formula & space group & theory & magnetocrystalline anisotropy K [MJ/m³] & magnetocrystalline anisotropy (MCA) [meV per magnetic atom] \\
\hline
MnIn2Cl2F2 & C2/m, #12 & r²SCAN + spin-orbit coupling & 0.099 & 0.092 \\
SrMnBi2 & I4/mmm, #139 & r²SCAN + spin-orbit coupling & 1.21 & 0.91 \\
vanadium(III) oxide chloride (VOCl) & Pmmn, #59 & r²SCAN + spin-orbit coupling & 0.057 & 0.018 \\
Rb3Mo2Cl9 & P63/mmc & r²SCAN + spin-orbit coupling & -0.022 & -0.027 \\